Calculated properties

Compound, Space group, System, Functional, Remark, Result, lab value
Al₂CuAg, No. 10, -, r2SCAN, -, density of states within about 0.4 eV of the Fermi level 0.316 states/eV per atom, -
Ga₃Ta₂, No. 83, -, r2SCAN, -, density of states within about 0.2 eV of the Fermi level 0.437 states/eV per atom, -
AlGaInP₃, No. 8, "(010) slab, 8.0 Å film", PBE, -, electron affinity 4.03 eV, -
LiSbO₃, No. 148, "(112̄0) slab, 7.8 Å film", HSE06, -, theoretical smallest direct gap 3.811 eV, -
alpha-PbF₂, No. 62, "(001) slab, 7.8 Å film", PBE, -, electron affinity 2.20 eV, -
NiAs-type FeTe, -, "(112̄0) slab, 6.0 Å film", PBEsol, -, density of states within about 0.4 eV of the Fermi level 1.127 states/eV per atom; spin polarisation near the Fermi level -42.69 %; largest spin moment on one atom 1.878 μB, -
In₃Sc₂Y₂N₇, No. 44, -, PBEsol, doubtful, static dielectric constant 90.7, -
IrMn₂Mg, No. 40, "(100) slab, 9.0 Å film", PBE, not the ground state, magnetic moment 2.02 μB per atom, -
BN, No. 42, "neutral nitrogen vacancy defect, 24-atom cell", rev-vdW-DF2, "doubtful: the moment doesn't fit the electron count, so bands are partly filled on this k-mesh", theoretical widest gap near the Fermi level 2.422 eV; theoretical gap between filled and empty levels 0.000 eV, "undoped BN (hexagonal, P63/mmc): band gap 5.9 eV"
Ge₂SiN₄, No. 9, "neutral germanium vacancy defect (site 1 of 2), 28-atom cell", PW91, -, net spin moment of the cell 4 μB; largest spin moment on one atom 0.646 μB, -
MgSnN2, P3m1, -, PBEsol, without LO-TO splitting, highest zone-center phonon 658 cm⁻¹, -
Al4P3As, R3m, "C substituting for As, 1 in 4", PBE, "doubtful: the moment doesn't fit the electron count, so bands are partly filled on this k-mesh", net spin moment of the cell 0.547 μB; largest spin moment on one atom 0.061 μB, -
ZnMgSiO₄, No. 12, -, r2SCAN, -, mean distance from Si to its 4 nearest neighbours 1.648 Å, -
LiFeP, P4/nmm, -, WC, -, density of states within about 0.2 eV of the Fermi level 0.507 states/eV per atom, -
ZrSiO₄, -, "(001) film, about 13 Å thick", HSE06@PBE, -, theoretical band gap 6.28 eV, -
CoPdSi, P-62m, "As substituting for Si (next to 6 Co and 3 Pd), 1 in 9", r2SCAN, -, density of states within about 0.4 eV of the Fermi level 0.550 states/eV per atom; spin polarisation near the Fermi level -61.04 %; largest spin moment on one atom 1.215 μB, -
BiInNi₂, No. 31, "(100) slab, 8.0 Å film", optB88-vdW, -, theoretical band gap 0.00 eV, -
Bi₂Te₂Se, No. 166, "sheet, 2 layers", PBE+D3(BJ), -, electron affinity 4.56 eV, -
B₆P, No. 166, "carbon-on-boron substitution (next to 5 B and 1 P), 1 in 24", r2SCAN, -, substitution energy 3.11 eV, -
C14 Laves phase TiFe2, P63/mmc, "(10-10) surface, 7.9 Å film", EAM (force field), -, surface energy 1.94 J/m², -
WMoS4, Cm, "sheet, 2 layers", HSE06@PBE, -, theoretical smallest direct gap 2.222 eV, "bulk Mo0.5W0.5S2 (alloy, P63/mmc): smallest direct gap 1.86 eV (300 K, A exciton transition energy, exciton binding not added)"
BaMn2Sb2, I4/mmm, "(101) surface, 4.2 Å film", PBE, not the ground state, magnetic moment 1.46 μB per atom, -
In3As2Sb, P3m1, "(11-20) surface, 6.6 Å film", PBEsol, -, surface energy 0.51 J/m², -
PbIn, No. 166, "(112̄0) slab, 14.0 Å film", PBE, -, density of states within about 0.2 eV of the Fermi level 0.539 states/eV per atom, -
SnPdAuAg, No. 31, "(100) slab, 9.4 Å film", AM05, -, density of states within about 0.2 eV of the Fermi level 0.404 states/eV per atom, -
Mn2As, P4/nmm, "(100) surface, 3.6 Å film", PBEsol, -, work function 4.18 eV, -
CoFeB₂, No. 119, "(100) slab, 5.8 Å film", PBEsol, -, work function 5.04 eV, -
MgO, -, "(001) film, about 8 Å thick, with Zn for the outermost Mg", LDA+U, -, electron affinity 3.91 eV, -
gamma-TiCu, P4/nmm, "(001) surface, 17.5 Å film", PBEsol, -, density of states within about 0.2 eV of the Fermi level 0.943 states/eV per atom, -
Au₇W, No. 229, -, PET-OMat-S (machine-learned potential), -, elastic constant C11 133.1 GPa; elastic constant C12 146.4 GPa; elastic constant C44 40.45 GPa; highest zone-centre vibration of the computed cell 144.8 cm⁻¹, -
Sn₃CuAu₂, No. 164, "arsenic-on-tin substitution (site 1 of 3), 1 in 18", r2SCAN, -, substitution energy 0.48 eV, -
NbTiTa₂B₄, No. 10, -, PBE, -, density of states within about 0.4 eV of the Fermi level 0.241 states/eV per atom, -